Calculated properties

intermetallic Ru2Al3 in I4/mmm, Cr solute, Δμ_i ≤ 0 and vacancy E_f ≥ 0 as the only bounds on the rich limits, no limits from other compounds; r2SCAN (remark: this method missed its lab check; this route is in doubt); equilibrium E_a for Ru-vacancy-assisted diffusion from the ground-state site, Ru-rich: 6.74 eV; Ru-rich equilibrium activation enthalpy of diffusion via V_Al, with its most stable site as the zero of energy: 2.87 eV; Al-rich equilibrium activation enthalpy of diffusion via V_Ru, with its most stable site as the zero of energy: 3.80 eV; equilibrium E_a for Al-vacancy-assisted diffusion from the ground-state site, Al-rich: 6.31 eV